First-principles data

1. rutile TiO2 (P42/mnm), Fe on Ti's site, charge +1, spin 3/2, about C2v symmetry, nucleus: Ti with 6 O at 1.92 to 2.02 Å, 2.94 Å from the atom with the most spin, mean of 2 alike: DD-PBE0 on HSE06 geometries (remark: not checked against measurements; this charge is never the stable one; the ground state is unsure) quadrupole coupling eQVzz/h of ⁴⁷Ti -19.5 MHz